PBEsol+SOC predicts that Ca2CoAu3 in #12 has a net spin moment of 0.00 Bohr magnetons per atom.
MS-B86bl gives Ti3PtO in Pm-3m (remark: doubtful) a net spin moment of 0.23 Bohr magnetons per atom.